We ran r2SCAN on a neutral Ta monovacancy (site 1 of 3) in Ta5Mo4Fe (P4/mmm) (supercell of 40 atoms) and found that its N(E) within ~0.4 eV of EF is 0.725 states/eV per atom, its spin polarization near EF is 6.77 % and its highest spin magnetic moment among all atomic sites is 1.751 Bohr magnetons.
When Ti2Cu3Al (P63/mmc) is calculated with HSE06, the N(E) within ~0.4 eV of EF is 0.403 states/eV per atom, the spin polarization near EF is -3.06 % and the highest spin magnetic moment among all atomic sites is 1.373 Bohr magnetons.